Simulation summary

Task: estimate the HSE06 result for the Ca(Al)–F(O) complex in alpha-Al2O3 (charge -1, spin 1/2, about C1 symmetry, nucleus: Al with 5 O at 1.81 to 2.04 Å, 2.72 Å from the atom with the most spin) (remark: this charge is never the stable one).
Answer: ²⁷Al nuclear quadrupole coupling constant (NQCC) -5.06 MHz, EFG asymmetry parameter η 0.25, site spin magnetisation (Voronoi-cell integration) 0.080 electrons, local s-channel spin population (PAW-sphere projection) 0.014 electrons, atomic p spin population ρ_p (PAW sphere) 0.016 electrons and d-orbital spin population in the atom's PAW sphere 0.007 electrons

Q: What does HSE06 give for the Be(Al)–Ca(Al) complex in AlN (charge -1, spin 1/2, about C1 symmetry, nucleus: Al with 4 N at 1.85 to 1.92 Å, 1.92 Å from the atom with the most spin)?
A: The ²⁷Al nuclear quadrupole coupling constant (NQCC) is 5.84 MHz, the EFG asymmetry parameter η is 0.72, the site spin magnetisation (Voronoi-cell integration) is 0.002 electrons, the local s-channel spin population (PAW-sphere projection) is -0.003 electrons, the atomic p spin population ρ_p (PAW sphere) is -0.005 electrons and the d-orbital spin population in the atom's PAW sphere is 0.004 electrons.